Computed values

We ran LDA on CaBe5As4 in P-3m1, no. 164 and found that its energy of formation is -0.30 eV per atom.
When KInS in Cmcm, no. 63 is calculated with vdW-DF3-opt1 (remark: doubtful: it includes the strain energy of another functional's geometry), the energy of formation is -0.90 eV per atom.
When NiMn in R-3m, no. 166 is calculated with PET-OMat-S (machine-learned potential), the energy of formation is 0.00 eV per atom.
We ran PET-OMat-S (machine-learned potential) on AuSnSb2 in Cmmm, no. 65 and found that its energy of formation is -0.04 eV per atom.
We ran HSE06 on Mo4Al3Pt in Fmm2, no. 42 (remark: doubtful: it includes the strain energy of another functional's geometry) and found that its energy of formation is -0.26 eV per atom.
When NaRhTe2 in R-3m, no. 166 is calculated with WC (remark: doubtful: it includes the strain energy of another functional's geometry), the energy of formation is -0.56 eV per atom.
When BaCu2SnS3Se in P1, no. 1 is calculated with PBEsol+D3(BJ) (remark: doubtful: it includes the strain energy of another functional's geometry), the energy of formation is -0.80 eV per atom.
When La3BiO3 in C2/m, no. 12 is calculated with r²SCAN, the energy of formation is -3.03 eV per atom.